{"formula": "4H-SiC", "case": "(B_Si–O_C) defect complex, 4H polytype, charge 0, spin 1/2, on the hexagonal site of C and the quasi-cubic site of Si, about Cs symmetry, nucleus: Si with 4 C at 1.88 to 1.90 Å, 3.06 Å from the atom with the most spin, mean of 2 alike", "xc": "DD-PBE0 on HSE06 geometries", "net spin on the atom (in its Voronoi cell) [electrons]": 0.022}
{"formula": "electron-impact ion-pair formation from gas-phase HSCH2CH2SH yielding rearranged CH2CH2SH⁺ and the SH⁻ anion", "case": "parent molecule: 1,2-ethanedithiol", "xc": "PBE0-D3(BJ)//ωB97X-D3(BJ)", "remark": "not checked against measurements", "thermochemical threshold energy at 0 K [eV]": 7.57}
{"formula": "methylated amorphous SiO2 with 2.8 Si-CH3/nm² and 1.4 OH/nm² (model of SiOCH)", "case": "reaction Ru(tmm)(CO)3 → Ru(tmm)(CO)2* + CO (Ru(tmm)(CO)3 = tricarbonyl(trimethylenemethane)ruthenium) at a full inhibitor layer of acetic acid (bound by AcOH + OH* → C2H3O2* + H2O; 0.7 per nm²), 1.45 nm² cell", "xc": "r2SCAN+rVV10", "remark": "not checked against measurements; one patch of a glass that a learned potential made; the slab may have a lower form", "reaction energy (from the separated reactants to the adsorbed products) [eV]": 0.94, "reaction energy (from the separated reactants to the separated products) [eV]": 1.08}
{"formula": "dissociation of adsorbed SiH3 into adsorbed SiH2 and H on Cu(111)", "xc": "rev-vdW-DF2", "remark": "this method missed its lab check", "activation barrier from the adsorbed reactant [eV]": 0.38}
{"formula": "c-Si (Fd-3m) at a substitutional As doping level of 2.3×10²⁰ cm⁻³ (atomic fraction 0.463%)", "case": "periodic array of neutral dopants, at the undoped r2SCAN lattice, no spin-orbit coupling", "xc": "LAK on r2SCAN geometries", "remark": "not checked against measurements", "shift of the valence band edge on doping (aligned at the host's cores) [eV]": -0.015, "spectral weight kept by the valence band edge [%]": 99, "share of the valence band edge on As [%]": 0.4, "shift of the conduction band edge on doping (aligned at the host's cores) [eV]": -0.028, "spectral weight kept by the conduction band edge [%]": 97, "share of the conduction band edge on As [%]": 1.7}
{"formula": "amorphous HfO2 with 6.7×10¹⁴ OH/cm²", "case": "bis(ethylcyclopentadienyl)ruthenium adsorbed on a full inhibitor layer of 3-hexyne (bound by hexyne + H* → C6H11*; 2.5 per nm²), 1.19 nm² cell", "xc": "transition-state theory on rev-vdW-DF2//r2SCAN+rVV10", "remark": "not checked against measurements; one patch of a glass that a learned potential made; with estimated vibrations", "Arrhenius activation energy of molecular desorption (250 °C) [eV]": 0.55, "log10 of the rate constant of molecular desorption in s⁻¹ (150 °C)": 11.7, "log10 of the rate constant of molecular desorption in s⁻¹ (250 °C)": 12.9}
{"formula": "an isolated pair of neutral Se and Hf atoms", "case": "lowest electronic state found, relative to the separate atoms", "xc": "scalar-relativistic CCSD(T)", "remark": "not checked against measurements", "interaction energy (0.35 Å apart) [eV]": 8432.9, "interaction energy (0.6 Å apart) [eV]": 1531.0, "interaction energy (0.7 Å apart) [eV]": 843.3, "interaction energy (0.8 Å apart) [eV]": 496.2, "interaction energy (0.9 Å apart) [eV]": 306.5}
{"formula": "gaseous SiMe(vinyl)", "case": "name: methyl(vinyl)silicon", "xc": "binary-encounter-Bethe (BEB) theory on Hartree-Fock orbitals with an ωB97M-V threshold", "remark": "not checked against measurements", "electron-impact ionization rate coefficient (Maxwellian electrons, kT = 2 eV) [m³/s]": 7.1e-16, "electron-impact ionization rate coefficient (Maxwellian electrons, kT = 3 eV) [m³/s]": 4.2e-15, "electron-impact ionization rate coefficient (Maxwellian electrons, kT = 5 eV) [m³/s]": 2.2e-14, "electron-impact ionization rate coefficient (Maxwellian electrons, kT = 10 eV) [m³/s]": 9.5e-14}